DFT results

Calculations on monoclinic YScTa2O8 in P2 with r2SCAN meta-GGA yield an energy of mixing from ScTaO4 and YTaO4 in the P2/c structure of 20.82 meV/atom. With rev-vdW-DF2, we obtain for monoclinic Si6Ge2CSn3 in Cm (remark: doubtful: the cell and its end members may not have kept one structure) an energy of mixing from Si2GeSn and Si2CSn in the Cm structure of 129.3 meV/atom. Calculations on the (0001) surface of InGaO3 in R-3 (14.1 Å film) with PBE+D3 (remark: doubtful: it includes the strain energy of another functional's geometry) yield a surface energy of 1.52 J/m2. Calculations on a sheet of WMoO6 in Amm2 (1 layer) with DFT (PBEsol) yield a calculated band gap of 0.00 eV. With PET-MAD-S 1.6 (machine-learned potential), we obtain for trigonal HfZr2W3N6 in P3 a formation energy of -1.08 eV/atom. Calculations on Nb2CN in P-3m1 (under +2% of biaxial strain in the (0001) plane) with DFT (PBEsol) yield a density of states within about 0.4 eV of the Fermi level of 0.423 states/eV per atom. Calculations on a neutral tellurium-on-platinum antisite defect in trigonal PtSeTe in P3m1 (periodic cell with 27 atoms) with DFT (PBE) yield a mean outward shift of the defect site's first shell of neighbours of 0.238 Å and a largest shift of a host atom of 0.366 Å. With r2SCAN meta-GGA, we obtain for a neutral missing arsenic atom (site 2 of 6) in triclinic InAl5As6 in P1 (24-site supercell, all Δμ = 0 relative to the elemental phases) a formation energy of 3.08 eV.